Calculated properties

Formula; Space group; Method; E_form [eV per atom]
CsS3; P-1, #2; GGA-PBEsol; -0.6